formula  space group  functional  mixing energy relative to ScSeCl and ScTeCl in the Pmmn structure [meV per atom]
Sc2TeSeCl2  C2/c, No. 15  HSE06+D3  8.863